Computed values

Calculations on the initial uptake of MoO2Cl2 with no inhibitor on Si(100)-(2×1), with one Cl on each dimer atom versus amorphous HfO2 with 6.7 OH per nm² (precursor at 10 Pa) with transition-state theory on rev-vdW-DF2//r2SCAN+rVV10 (no better than guessing on published processes) (remark: this method missed its lab check on sticking probabilities; first steps on ideal surfaces, not a film's selectivity; one patch of a glass that a learned potential made; the limits are for a further step that takes 1 s or no time; this approach missed its lab check on selectivity) yield a log10(uptake rate on Cl-terminated Si / uptake rate on HfO2) at 250 °C (lower bound) of -15.3, a log10(uptake rate on Cl-terminated Si / uptake rate on HfO2) at 400 °C (lower bound) of -15.8, a log10(uptake rate on Cl-terminated Si / uptake rate on HfO2) at 550 °C (lower bound) of -15.8, an upper limit of the log10 uptake rate ratio, Cl-terminated Si vs. HfO2, at 250 °C of -8.4, an upper limit of the log10 uptake rate ratio, Cl-terminated Si vs. HfO2, at 400 °C of -7.6 and an upper limit of the log10 uptake rate ratio, Cl-terminated Si vs. HfO2, at 550 °C of -6.7.